Computed values

With r²SCAN, we obtain for the point defect Ru_i in baddeleyite-type hafnia (M_tot = 2 μ_B at q = +4, M_tot = 1 μ_B at q = +3) (remark: an unsure charge correction; the host also self-traps holes; such energies were too low in their lab check) a vertical photoionisation energy for hole release from charge state +4 of 1.30 eV.